When Mg on Sn's site in rutile SnO2 [P42/mnm] (charge +1, spin 3/2, about Cs symmetry, nucleus: Sn with 6 O at 2.02 to 2.20 Å, 2.2 Å from the atom with the most spin, mean of 2 alike) is calculated with HSE (remark: a lower, rearranged state exists; the ground state is unsure; the isotropic part lacks core polarization), the smallest-magnitude ¹¹⁹Sn A-tensor principal component is 39.3 MHz, the ¹¹⁹Sn HFC tensor principal value (second largest in magnitude) is 41.2 MHz and the largest-magnitude principal value of the ¹¹⁹Sn hyperfine tensor is 46.0 MHz.